Computed values

crystal & case & method & remark & binding energy offset of the hafnium 4f7/2 photoemission peak from the substrate's own peak [eV] \\
\hline
HfO$_2$(001) (monoclinic, hydroxylated, bridging OH at 7.6 nm⁻²) & surface Hf atom (bonded to 6 O, and to C of the adsorbate; 1.1 Å below the adsorbate-free surface's top heavy atom) beside intact adsorbed CO, at a coverage of 0.95/nm² & PBEsol ΔSCF on r²SCAN+rVV10 geometries & its lab check passed, but had no case like this; less sure for a transition metal in a compound & 0.04 \\